compound	case	method	remark	vertical emission energy if radiative (electron capture at charge +3) [eV]	vertical photoionization energy (electron release from charge +2) [eV]
baddeleyite-type hafnium(IV) oxide	Moᵢ, total spin moment of 1 μB in the +3 charge state and 2 μB in the +2 charge state, with a metastable structure in the +3 charge state	HISS	such values missed their lab check	2.46	4.52